Ca2FeCoB2 [P-4m2] by r²SCAN+rVV10 -> E_form -0.20 eV/atom
Pd0.033B0.967N [P63/mmc], disordered solid solution by r²SCAN+rVV10 (remark: The cell didn't keep the structure that is given, since its atoms moved up to 1.3 Å from their sites, the atoms of one kind of site moved 0.32 Å together and it was strained by 11%, so its values are those of a distorted form) -> E_form -1.27 eV/atom
TiSnO4 [Cmmm] by DFT (r2SCAN) -> E_form -2.57 eV/atom
V0.25Ti0.75O2 [Pnma], random alloy by r²SCAN+U -> E_form -3.03 eV/atom
Cu0.267Ag0.733GaO2 [R-3m], disordered solid solution by DFT (r2SCAN) -> E_form -1.44 eV/atom
CuGaTeSe [I-42d], random alloy by r²SCAN+rVV10 -> E_form -0.42 eV/atom
SrZr0.5Sn0.5O3 [Pnma], random alloy by DFT (r2SCAN) -> E_form -3.04 eV/atom
Sr3MgTa2O9 [P-3m1] by DFT (r2SCAN) -> E_form -3.31 eV/atom
CaAu0.25Cu0.75In2 [Cmcm], random alloy by DFT (r2SCAN) -> E_form -0.46 eV/atom
Pb0.622Cd0.378S [Fm-3m], random alloy by r²SCAN+rVV10 -> E_form -0.68 eV/atom
Na8GeAs4 [Fd-3m] by DFT (r2SCAN) -> E_form -0.55 eV/atom
Sr9Cu2Zn4O14 [C2/m] by DFT (r2SCAN) -> E_form -2.38 eV/atom
Rh0.375Ge0.625Se [Pnma], disordered solid solution by r²SCAN+rVV10 (remark: The cell didn't keep the structure that is given, since its atoms moved up to 0.9 Å from their sites, so its values are those of a distorted form) -> E_form -0.24 eV/atom
Fe5O8 [C2/m] by DFT (r2SCAN) -> E_form -1.57 eV/atom
PdTeO3 [C2/m] by r²SCAN+rVV10 -> E_form -0.82 eV/atom
LuTa0.5Nb0.5O4 [C2/c], disordered solid solution by DFT (r2SCAN) -> E_form -3.47 eV/atom
K4ThMo4O16 [I41/a] by DFT (r2SCAN) -> E_form -2.50 eV/atom
CaCuP2O7 [P21/c] by DFT (r2SCAN) -> E_form -2.42 eV/atom
MgNb3O8 [Cm] by DFT (r2SCAN) -> E_form -2.89 eV/atom
SrZr0.75Sn0.25O3 [Pnma], random alloy by DFT (r2SCAN) -> E_form -3.32 eV/atom
YMgAl0.238In0.762 [P-62m], random alloy by DFT (r2SCAN) -> E_form -0.48 eV/atom
CuMg4O5 [C2/m] by DFT (r2SCAN) -> E_form -2.50 eV/atom
In2Se3 [P-3m1] by r²SCAN+rVV10 -> E_form -0.65 eV/atom [measured: In2Se3 (hexagonal): formation enthalpy = -343 kJ/mol, or -0.711 eV/atom]
NbNiTe2 [P21/c] by r²SCAN+rVV10 -> E_form -0.49 eV/atom
Te0.051W0.949S2 [R3m], disordered solid solution by r²SCAN+rVV10 (remark: The semilocal gap was 0.05 eV narrower at other k-points than at the end members' valleys, so the gap is too wide by about that) -> E_form -0.81 eV/atom
Fe1.25V0.75O3 [R-3c], disordered solid solution by r²SCAN+U -> E_form -2.00 eV/atom
Zn0.257Hg0.743Se [F-43m], disordered solid solution by r²SCAN+rVV10 -> E_form -0.37 eV/atom
ZrTe0.062O1.938 [P21/c], disordered solid solution by DFT (r2SCAN) (remark: The cell didn't keep the structure that is given, since its atoms moved up to 0.9 Å from their sites, so its values are those of a distorted form) -> E_form -3.55 eV/atom
perovskite CaSnO3 by DFT (r2SCAN) -> E_form -2.50 eV/atom
NiCoGeO4 [Fd-3m], disordered solid solution by r²SCAN+U -> E_form -1.58 eV/atom
Mg0.75Zn0.25GeP2 [I-42d], disordered solid solution by DFT (r2SCAN) -> E_form -0.36 eV/atom
Ga4AsP3 [P-43m] by DFT (r2SCAN) -> E_form -0.50 eV/atom